r²SCAN+rVV10 gives a substitutional Ag impurity at the Ge site (Ag_Ge) in trigonal GeS7Sb4 (space group P-3m1) (substitution level 1/4) (remark: doubtful) a substitution energy of 0.2 eV.
PET-OMAD-S (machine-learned potential) predicts that orthorhombic AuPt4Zn3 (space group Fmm2) has a shear modulus (Hill average) of 42.22 GPa, a Young's modulus (Hill average) of 117.9 GPa, a highest zone-centre vibration of the computed cell of 193.8 cm⁻¹, an energy of mixing from PtZn and PtAu in the Pmmn structure of 2.000 meV/atom, a Poisson's ratio (Hill average) of 0.397 and a longitudinal speed of sound in a polycrystal of 3.853 km/s.
GGA-PBEsol gives the (010) surface of Nb2WRuO8 (space group Cmmm) (10.3 Å film) a work function of 4.4 eV.
optPBE-vdW gives the (110) surface of Ta3W4Mo (space group P4/mmm) (11.3 Å film) a work function of 4.9 eV.
SG4 gives SrAgO2 (space group P4/mmm) a density of states within about 0.4 eV of the Fermi level of 0.152 states/eV per atom.
HSE predicts that monoclinic As2Ca3PS3Y3 (space group Cm) has a mean distance from As to its 6 nearest neighbours of 2.874 Å and a mean distance from P to its 6 nearest neighbours of 2.836 Å.
r²SCAN predicts that a monoclinic ordered InSe0.5S0.5(1 0 0) slab (space group P2/m) (18.5-Å-thick slab) (remark: doubtful: it includes the strain energy of another functional's geometry) has a surface energy of 0.8 J/m².
AM05 gives an orthorhombic Pt5Ti(1 0 0) slab (space group Cmmm) (7.7-Å-thick slab) a density of states within about 0.2 eV of the Fermi level of 0.844 states/eV per atom.
r²SCAN gives neutral Ge on the Al site (Ge_Al) in trigonal Al3Ge2NiY3 (space group P31m) (27-atom supercell, elemental reference states) a formation energy of 0.4 eV.
r²SCAN predicts that a monoclinic Co2Ir(0 0 1) slab (space group C2/m) (5.8-Å-thick slab) has a density of states within about 0.2 eV of the Fermi level of 0.961 states/eV per atom, a spin polarisation near the Fermi level of -48.12 % and a largest spin moment on one atom of 2.005 μB.
HSE03 gives a monoclinic La3NSeTe(1 1 0) slab (space group P21/m) (7.6-Å-thick slab) a work function of 2.5 eV.
optB88-vdW predicts that a substitutional O impurity at the N site (O_N) (site 6 of 6) in monoclinic GaIn5N6 (space group Cm) (dopant: O, 5.56%) has a calculated gap between filled and empty levels of 0.000 eV.
LAK predicts that an ultrathin sheet of monoclinic ordered Sb2S0.5Se0.5Te2 (space group Cm) (2-layer) (remark: doubtful) has an electron affinity of 3.9 eV.
MACE-MPA-0 (machine-learned potential) predicts that a substitutional Fe impurity at the Ni site (Fe_Ni) in tetragonal AgCo2Ni (space group P4/mmm) (substitution level 1/8) has a substitution energy of 0.0 eV.
WC gives a monoclinic BiScSe3(0 1 0) slab (space group P21/m) (5.9-Å-thick slab) a calculated smallest direct gap of 1.002 eV.
HSE gives a neutral O vacancy (site 2 of 4) in MgZn6O7 (space group Imm2) (28-atom cell) a calculated widest gap near the Fermi level of 2.066 eV and a calculated gap between filled and empty levels of 2.066 eV.
GGA-PBEsol predicts that a neutral Ba monovacancy (V_Ba) in monoclinic Ba2O13Zr6 (space group C2/m) (42-site supercell) has a density of states within about 0.4 eV of the Fermi level of 0.156 states/eV per atom.
LC-ωPBE gives H substituting for O (4-fold site) in hexagonal La2O3 (space group P-3m1) (1 in 27) (remark: doubtful) a net spin moment of the cell of 1 μB.
r²SCAN predicts that monoclinic ordered Zn0.25Cd0.75SiAs2 (space group C2) has a hole mass (harmonic mean over directions) of 0.177 m_e and an energy of mixing from ZnSiAs2 and CdSiAs2 in the I-42d structure of 9.857 meV/atom.
GGA-PBEsol predicts that monoclinic AlBa2CaGaP4 (space group Cm) (remark: doubtful: the gap is so narrow that the bands may be inverted) has a hole mass (harmonic mean over directions) of 0.710 m_e.
r²SCAN-L gives a monoclinic RuSi2Ta2(1 0 0) slab (space group C2/m) (8.6-Å-thick slab) a density of states within about 0.2 eV of the Fermi level of 0.756 states/eV per atom.
HSE gives neutral La on the Rh site (La_Rh) in cubic La4Rh3 (space group I-43d) (La-rich case, periodic cell with 28 atoms) (remark: doubtful: it includes the strain energy of another functional's geometry) a formation energy of 1.5 eV.
HISS gives a tetragonal AlLaMgPd2(1 0 0) slab (space group P4/nmm) (8.5-Å-thick slab) a work function of 3.6 eV.
vdW-DF3-opt2 predicts that the (110) surface of NaTl2AlF6 (space group Fm-3m) (11.7 Å film) has a calculated smallest direct gap of 3.968 eV.